## Zn replacing Al near the interface of an amorphous Al2O3 layer on amorphous InGa3Zn2O8, 4-coordinated site (all O) in amorphous Al2O3, 1.3 Å away from interface 2
TASK results
remark: one site in one model; shallow levels aren't counted; a charge may be bound only by the small cell
stable charge with the Fermi level at the VBM of amorphous InGa3Zn2O8: 0.00 e
stable charge with the Fermi level at the CBM of amorphous InGa3Zn2O8: -1 e

## Zn replacing Hf near the interface of an amorphous HfO2 layer on amorphous InGa3Zn2O8, 6-coordinated site (all O) in amorphous HfO2, 1.7 Å away from interface 1
r2SCAN meta-GGA results
remark: one site in one model; shallow levels aren't counted
stable charge with the Fermi level at the VBM of amorphous InGa3Zn2O8: 0.00 e
stable charge with the Fermi level at the CBM of amorphous InGa3Zn2O8: -2 e